Computed values

| Compound | Space group | Case | Functional | Result |
|---|---|---|---|---|
| HgZn5Te6 | R3 | neutral Zn vacancy (site 1 of 3), 24-atom cell, from the pure elements | r2SCAN | E$_{form}$ 2.58 eV |
| Al$_{3}$FeTi$_{2}$ | P6$_{3}$/mmc, #194 | (10$\bar{1}$0) slab, 4.4 Å thick layer | r2SCAN | DOS near E$_{F}$ (about ±0.2 eV) 0.757 states/eV per atom; spin polarization P close to the Fermi level 7.93 %; largest local magnetic moment (spin contribution) 1.980 μB |